Simulation summary

Crystal  Space group  System  Functional  Remark  Result
4H-SiC  P63mc  vacancy of Si next to interstitial H, on the hexagonal site of Si, net spin 2 μB at charge -1 and 1 μB at charge -2, in a metastable form at charge -2  HISS  the spin is unsure; the carrier changes its orbital on the way; from an extrapolated curve; such barriers missed their lab check, and real ones can be far lower  classical electron-capture energy barrier from the crossing of the configuration-coordinate curves, initial charge -1 0.06 eV
gaseous MgCp(vinyl)  -  name: (cyclopentadienyl)(vinyl)magnesium  binary-encounter-Bethe (BEB) theory on Hartree-Fock orbitals with an ωB97M-V threshold  not checked against measurements  electron-impact total ionization cross section (TICS) at 10 eV 0.543 Å²; electron-impact total ionization cross section (TICS) at 12 eV 1.99 Å²; electron-impact total ionization cross section (TICS) at 15 eV 3.96 Å²; electron-impact total ionization cross section (TICS) at 20 eV 7.84 Å²; electron-impact total ionization cross section (TICS) at 30 eV 13.4 Å²; electron-impact total ionization cross section (TICS) at 50 eV 17.7 Å²
Ir(111) slab with a p(2×2) array of O adatoms in threefold fcc positions (¼ monolayer)  -  C atom (bonded to 3 H and Si; one of 3 alike) of intact adsorbed SiMe3F, coverage 0.98 per nm²  PBEsol ΔSCF on r2SCAN+rVV10 geometries  its lab check passed, but had no case like this; the hole is probably overscreened in this small cell  C 1s core-level binding energy relative to E_F (calibrated against one experimental peak) 283.93 eV
reaction CH3OH* → CH3* + OH* on Ru(0001) precovered with 1.3 cod per nm²  -  1.59 nm² cell, cod: 1,5-cyclooctadiene  RPBE//rev-vdW-DF2  the clean surface's cell may differ in width  transition-state destabilisation relative to the clean surface, both energies referenced to the gas (positive = less stable) -0.07 eV
hexagonal gallium mononitride  -  ruthenium at an interstitial site, charge 0, atom: N with 1 Ru at 1.82 Å and 2 Ga at 1.85 to 1.92 Å, 1.8 Å from the defect  HSE06 ΔSCF on r2SCAN geometries  such values missed their lab check; the ground state's spin is unsure  ΔBE(N 1s) vs. defect-free bulk -0.73 eV
one Pt atom on free-standing monolayer 1H-MoS2 with Re in place of one Mo  -  -  rev-vdW-DF2 on r2SCAN+rVV10 geometries  the same calculation in r2SCAN+rVV10 missed its lab check; a lower state that displaces an atom of the sheet isn't counted  lowest-energy-site energy with respect to an adatom on the pristine monolayer -0.16 eV
interface-adjacent O vacancy for o-HfO2(100) on a-Al2O3  -  1.0 Å into the amorphous Al2O3 from interface 2, at a site bonded to 2 Al + 1 Hf, Fermi level at the VBM of orthorhombic HfO2, against O2 molecules  r²SCAN  one site in one model; a lower structure may be missing; not checked against measurements  formation energy (q = +2) 1.04 eV
a-InGaO (In:Ga = 1:5)  -  O atom (bonded to 1 In and 2 Ga; 3.60 Å from the defect) at an O vacancy (charge +2; the missing O was bonded to 3 Ga; nearest metals Ga at 1.8 Å, Ga at 2.0 Å, Ga at 2.3 Å, Ga at 2.5 Å and Ga at 3.2 Å)  r²SCAN  such values missed their lab check; a learned potential made the glass; includes a lasting rearrangement of the glass  ¹⁷O QCC (C_Q) 6.32 MHz; asymmetry parameter of the nuclear quadrupole interaction 0.23
reaction MoHCp(CO)3* + H* → MoCp(CO)3* + H2* on Mo(110) precovered with 11.4 H per nm²  -  1.75 nm² cell  r2SCAN+rVV10//rev-vdW-DF2  the same calculation in rev-vdW-DF2 missed its lab check on clean surfaces' barriers; it may split as it lands; the barrier may be far too high, as the path may not begin at the reactant's lowest pose; only an estimate, as no saddle converged  activation energy E_a (reference: reactants adsorbed separately) 0.90 eV
cubic boron nitride  -  zinc on the boron site, net spin 2 μB at charge +1 and 1 μB at charge 0  HISS  such values missed their lab check  vertical photoluminescence energy for electron capture at charge +1 5.93 eV; E_abs for hole photoemission to the valence band from q = +1 (vertical) 0.72 eV
a-InZnO (In:Zn = 5:1)  -  O atom (bonded to 4 In; 3.50 Å from the defect) at interstitial H (charge -1; as H on metal; nearest metals In at 1.9 Å, In at 2.0 Å, In at 2.9 Å, In at 3.1 Å and In at 3.3 Å)  LAK on r2SCAN geometries  such values missed their lab check; a learned potential made the glass; usually not the lowest form at this charge; includes a lasting rearrangement of the glass  ¹⁷O QCC (C_Q) 2.10 MHz
reaction 54/13 ZrAl3(s) + Zr(CH3O)(MeCp)2(CH3)(g) → 1/3 Al2O3(s) + 2.949 Al4C3(s) + 67/13 ZrC(s) + 10 H2(g)  -  -  r2SCAN+rVV10//rev-vdW-DF2  this method missed its lab check, putting depositions too far uphill  reaction energy (electronic) -6.08 eV; reaction free energy at 200 °C with each gas at 1 bar -12.68 eV; reaction free energy at 300 °C with each gas at 1 bar -13.55 eV; reaction free energy at 400 °C with each gas at 1 bar -14.45 eV